First-principles data

[GGA-PBEsol] Σ3 (112)[1-10] symmetric tilt grain boundary in bcc Nb (remark: the same calculation in r2SCAN missed its lab check; sensitive to the k-points): γGB = 0.270 J/m^2
[RPBE ΔSCF on r2SCAN+rVV10 geometries] bare Ru(0001) slab, surface Ru atom (bonded to 9 Ru, and to O and C of the adsorbate; level with the adsorbate-free surface's top heavy atom) beside reacted RuCpEt(CO)2 (split into C8H10ORu (on Ru) and CO (on Ru)), coverage 0.99 per nm² (remark: its lab check passed, but had no case like this; other products may be lower): Ru 3d5/2 binding energy (referenced to the Fermi level, calibrated to one measured line) = 279.76 eV, Ru 3d5/2 chemical shift referenced to the substrate's own Ru 3d5/2 line = -0.23 eV
[RPBE] a 6-atom Rh cluster on Pt(111), unreacted with the surface (remark: the same calculation in r2SCAN+rVV10 missed its lab check; the program warned about an electronic state; its magnetic state differs between methods): energy of the heaped or upright form less the flat-lying form = 0.75 eV
[transition-state theory on r2SCAN+rVV10] pristine (100) surface of TiN, reaction benzaldehyde → C7H5O* + H* (by C-H scission, with the H going to the surface's N), 1.16 nm² cell, gas at 10 Pa (remark: this method missed its lab check on sticking probabilities; with estimated vibrations): log10 of the prefactor of the reaction from the adsorbed state in s⁻¹ at 250 °C = 13.5, log10 of the rate constant from the adsorbed state in s⁻¹ at 250 °C = -6.8
[GGA-PBEsol] anatase cell of 8 TiO2 units with 1 of its titanium atoms replaced by hafnium, (101) film at -2% biaxial strain, space group Cm, the ideal anatase cell's axes (remark: the same calculation in PBEsol on the r2SCAN+rVV10 structure missed its lab check): ion-clamped dielectric constant in the a direction = 6.24, ε^∞_bb = 6.61, high-frequency relative permittivity parallel to the c axis = 5.83
[r2SCAN+rVV10] MoO2Cl2 adsorption on fluorinated bixbyite Y2O3(111), bridging F coverage 3.1 nm⁻², coverage 0.52 per nm², intact (remark: at best metastable, as a reacted form is lower in r2SCAN+rVV10): min. d(Cl–Y), adsorbate Cl to surface Y = 2.82 Å, min. d(O–Y), adsorbate O to surface Y = 2.39 Å, min. d(Mo–O), adsorbate Mo to surface O = 1.91 Å, largest Mo-Cl bond length change, adsorbed minus free molecule = 0.197 Å, largest Mo-O bond length change, adsorbed minus free molecule = 0.049 Å
[DD-PBE0 on HSE06 geometries] rutile titania, (H_i + H_i) complex, charge 0, spin 1, about C1 symmetry, nucleus: O with 3 Ti at 1.89 to 2.04 Å and 1 H at 2.02 Å, 5.73 Å from the atom with the most spin: ¹⁷O isotropic hyperfine coupling constant = 2.59 MHz, ¹⁷O dipolar hyperfine coupling T (A∥ = a_iso + 2T) = -1.26 MHz, nuclear quadrupole coupling constant of ¹⁷O = -1.16 MHz, spin density integrated over the atom's Voronoi cell = 0.012 electrons
[RPBE//rev-vdW-DF2] the reaction NH2NH* → NHNH* + H* on Ir(111) precovered with 13.6 F per nm², 1.03 nm² cell (remark: not checked against measurements): ΔEr (each adsorbed species calculated separately) = 0.54 eV
[rev-vdW-DF2] hydroxylated α-Al2O3(0001), with 15.3 bridging OH per nm², band of the bend of OH bonded to two Al (mixed with the bend of OH bonded to two Al and Hf; the lower in wavenumber of 2 such; 3 modes per cell) at the reacting site after the step O-H* + HfI4 → O-HfI3* + HI, 1.4 nm² cell (remark: such values missed their lab check in r2SCAN+rVV10; the product may have lower forms): ω_harm (intensity-weighted mean) = 821 1/cm
[r2SCAN + T-matrix and Boltzmann transport] wurtzite AlN in P63mc, Br on N's site, charge +2, no free-carrier scattering, 1e20 defects/cm³ (remark: this method missed its lab check on dopants that give free carriers; the defect's scattering is probably a little low): average inverse phonon lifetime due to defects at 2 THz = 1.3 ns⁻¹, average inverse phonon lifetime due to defects at 3 THz = 14 ns⁻¹, average inverse phonon lifetime due to defects at 4 THz = 260 ns⁻¹, average inverse phonon lifetime due to defects at 6 THz = 110 ns⁻¹, average inverse phonon lifetime due to defects at 8 THz = 140 ns⁻¹, average inverse phonon lifetime due to defects at 12 THz = 150 ns⁻¹
[r2SCAN-D4//PBE0-D3(BJ)] gas-phase reaction Zr(OMe)3(OtBu) → Zr(OH)(OMe)3 + Me2C=CH2 (remark: not checked against measurements): reaction enthalpy change, ΔH_rxn (298 K) = 73.9 kJ/mol
[optB86b-vdW] stack of α-In2Se3-type Ga2Se3 (fourfold side down), α-In2Se3-type Ga2Se3 (fourfold side up) and α-In2Se3-type Ga2Se3 (fourfold side up) (bottom to top) in AbBcA BaCcB CbAaC stacking, sites lettered from the bottom, anions in capitals (remark: not checked against measurements): lattice constant (fixed at the monolayer value) = 3.800 Å